DFT results

At the DFT-PBEsol level, ErNbO₄ (I4̄m2, tetragonal) shows a cell volume per atom of 14.4 Å^3/atom.

According to DFT-PBE, CaMn₂Ni (C2/m, monoclinic) has a formation energy of 0.14 eV per atom.

According to DFT-PBEsol, AgCd₂AlS₄ (Pmn2₁, orthorhombic) (under biaxial strain of +2% in the (001) plane) has a cell volume per atom of 23.2 Å^3/atom.

According to SCAN, Ag₃Cu₃Sn₂ (Pm, monoclinic) has a mean density of states in a window of roughly ±0.2 eV centred on E_F of 0.275 states/eV per atom.

At the DFT (LDA) level, ordered Sn₀.₅Ge₀.₅ (P6₃/mmc, hexagonal) shows a cell volume per atom of 23.1 Å^3/atom.

According to PET-MAD-S 1.6 (machine-learned potential), ZnAlGaSe₄ (I4̄, tetragonal) has a formation energy of -0.89 eV per atom.

According to MACE-MPA-0 (machine-learned potential), Sr₂RuZrO₆ (P4/mmm, tetragonal) (remark: without LO-TO splitting) has a top zone-centre optical mode of 713 cm-1.

At the PET-OMat-S (machine-learned potential) level, ZrSi₄C₅ (R3m, rhombohedral) shows a lowest q = 0 optical phonon frequency ν_opt (minus sign if imaginary) of 52.19 cm-1.

According to DFT-r2SCAN, Cd4SSe2Te (P3m1) (+0.75% biaxial strain in the (0001) plane) has a cell volume per atom of 29.8 Å^3/atom.

According to WC, CuO (P4₂/mmc, tetragonal) (under biaxial strain of +2.4% in the (001) plane) has a computed bandgap of 0.00 eV.

According to DFT-r2SCAN, Sc5GaN6 (P4/mmm) has a cell volume per atom of 11.2 Å^3/atom.

According to DFT-PBEsol, ZrWO₅ (I4mm, tetragonal) (remark: without LO-TO splitting) has a top zone-centre optical mode of 1016 cm-1.

According to PBE+U, CaCr₂F₁₀ (C2, monoclinic) has a magnetization M of 0.00 μB/atom.

According to GLLB-SC, paraelectric LiNbO₃ (at 16 GPa) has a conduction-band effective mass of 0.82 m_e.

At the DFT-PBE level, InAsO₄ (Cmcm, orthorhombic) shows a conduction-band effective mass of 0.29 m_e.

At the DFT-PBEsol level, TaMn3Zn4 (Cmmm) (+0.75% biaxial strain in the (100) plane) shows a magnetization M of 0.97 μB/atom.